adsorption structure of H2 on bare, non-hydroxylated β-Si3N4(0001) (coverage 0.67 per nm², reacted: split into H (on N) and H (on Si), 1 H-H bond opened) was studied in rev-vdW-DF2//r²SCAN+rVV10 (remark: not checked against measurements; the surface is metastable, as it has a lower form), where its reactive adsorption energy from the gas (negative if exothermic) equals -2.07 eV. Within RPBE-D3//r²SCAN+rVV10, W(NtBu)2(NMe2)2 adsorbed on bare AlN(10-10) (coverage 0.59 per nm², reacted: split into WC10H24N3 (on Al and N) and C2H6N (on Al), 1 W-N bond opened) (remark: not checked against measurements; other products may be lower) is found to have a reactive adsorption energy from the gas (negative if exothermic) of -4.66 eV. Within rev-vdW-DF2//r²SCAN+rVV10, HBr adsorbed on α-cristobalite SiO2(101) with 4.9 NH2 per nm² (coverage 0.61 per nm², reacted: split into Br (unbound) and H (on N), 1 Br-H bond opened) (remark: not checked against measurements; the surface is metastable, as it has a lower form; other products may be lower) is found to have a reactive adsorption energy from the gas (negative if exothermic) of -0.86 eV. SiH(NMe2)3 adsorbed on fluorinated anatase TiO2(101), with 5.2 terminal F and 5.2 bridging F per nm² (coverage 0.86 per nm², reacted: SiC6H19N3F (with F from the surface, unbound), 1 Si-H bond opened and 1 N-H bond formed) was studied in RPBE-D3//r²SCAN+rVV10 (remark: not checked against measurements; electrons probably enter the slab's conduction band, so it's sensitive to the cell and method; other products may be lower), where its reactive adsorption energy from the gas (negative if exothermic) equals -2.55 eV. Within RPBE-D3//r²SCAN+rVV10, SiH3(NMe2) adsorbed on bare diamond(100), with symmetric dimers (2×1) (coverage 0.99 per nm², reacted: split into SiH2 (on C), H (on C) and C2H6N (on C), 1 Si-H and 1 Si-N bonds opened) (remark: the same calculation in r2SCAN+rVV10 missed its lab check; other products may be lower) is found to have a reactive adsorption energy from the gas (negative if exothermic) of -4.54 eV. Within RPBE-D3//r²SCAN+rVV10, F2 on amorphous HfO2 bearing 6.7 nm⁻² F (coverage 0.84 per nm², reacted: split into 2 × F (on Hf), 1 F-F bond opened) (remark: not checked against measurements; one small patch, and a learned potential made the glass; the surface is metastable, as it has a lower form; other products may be lower) is found to have a reactive adsorption energy from the gas (negative if exothermic) of -3.04 eV. clean TiC(100) with adsorbed O2 (coverage 0.82 per nm², reacted: split into 2 × O (on C and Ti), 1 O-O bond opened) was studied in RPBE (remark: the same calculation in r2SCAN+rVV10 missed its lab check; other products may be lower), where its reactive adsorption energy from the gas (negative if exothermic) equals -4.31 eV. HfCp(NMe2)3 adsorbed on bare C54-TiSi2(001) (coverage 0.64 per nm², reacted: split into HfC6H18N3 (on Si and Ti) and C5H5 (on Ti), 5 Hf-C bonds opened) was studied in optB88-vdW (remark: not checked against measurements; the thin slab distorts; the surface is metastable, as it has a lower form; other products may be lower), where its reactive adsorption energy from the gas (negative if exothermic) equals -2.68 eV. acetylacetone (enol) adsorbed on bare tetragonal SrTiO3(001), SrO-ended (coverage 0.83 per nm², reacted: split into C5H7O2 (on Sr) and H (on O), 1 O-H bond opened) was studied in r²SCAN+rVV10 (remark: the real surface's reconstruction is left out; other products may be lower), where its reactive adsorption energy from the gas (negative if exothermic) equals -2.52 eV. Ta(NMe2)5 adsorbed on bare GaN(10-10) (coverage 0.55 per nm², reacted: split into TaC8H24N4 (on Ga and N) and C2H6N (on Ga), 1 Ta-N bond opened) was studied in RPBE-D3//r²SCAN+rVV10 (remark: not checked against measurements; other products may be lower), where its reactive adsorption energy from the gas (negative if exothermic) equals -2.05 eV. ZnEt2 adsorbed on bare amorphous Al2O3 (coverage 0.90 per nm², reacted: split into ZnC2H5 (on O) and C2H5 (on Al), 1 Zn-C bond opened) was studied in r²SCAN+rVV10 (remark: not checked against measurements; one small patch, and a learned potential made the glass; other products may be lower), where its reactive adsorption energy from the gas (negative if exothermic) equals -1.95 eV. Within rev-vdW-DF2, trisilylamine adsorbed on clean Cu(100) (coverage 0.99 per nm², reacted: split into Si3NH8 (on Cu) and H (on Cu), 1 Si-H bond opened) (remark: the same calculation in r2SCAN+rVV10 missed its lab check; other products may be lower) is found to have a reactive adsorption energy from the gas (negative if exothermic) of -1.28 eV. Si2Cl6 adsorbed at a hydroxylated wurtzite ZnO(0001) surface bearing 5.6 OH in bridging sites per nm² (coverage 0.92 per nm², reacted: split into Si2Cl5 (on O) and Cl (on Zn), 1 Si-Cl bond opened) was studied in HSE06-D3//r²SCAN+rVV10 (remark: not checked against measurements; the slab has an unscreened polarization field; other products may be lower), where its reactive adsorption energy from the gas (negative if exothermic) equals -4.07 eV. Within ωB97M-V//r²SCAN+rVV10, O2 on As-S-dimer-terminated GaAs(100) with (2×2) periodicity (coverage 0.78 per nm², reacted: split into 2 × O (on As and Ga), 1 O-O bond opened) (remark: not checked against measurements; other products may be lower) is found to have a reactive adsorption energy from the gas (negative if exothermic) of -3.76 eV. Within HSE06-D3//r²SCAN+rVV10, clean In0.5Ga0.5As(110) with adsorbed Si2Cl6 (coverage 0.69 per nm², reacted: split into Si2Cl5 (on As) and Cl (on Ga), 1 Si-Cl bond opened) (remark: the same calculation in r2SCAN+rVV10 missed its lab check; the alloy is an ordered stand-in; other products may be lower) is found to have a reactive adsorption energy from the gas (negative if exothermic) of -1.88 eV. Within ωB97M-V//r²SCAN+rVV10, MoF6 on hydroxylated bixbyite In2O3(111) with 3.4 bridging OH per nm² (coverage 0.56 per nm², reacted: split into MoOF5 (with O from the surface, on In) and F (on In), 1 Mo-F bond opened) (remark: not checked against measurements; other products may be lower) is found to have a reactive adsorption energy from the gas (negative if exothermic) of -3.46 eV.